Task: estimate the DD-RSH-CAM result for N substituting for O in rhombohedral yttrium oxide fluoride in R3̄m (remark: this charge state isn't settled).
Answer: distance from the N atom to its nearest neighbour, Y (charge 0) 2.30 Å and displacement of the N atom from the lattice site (charge 0) 0.06 Å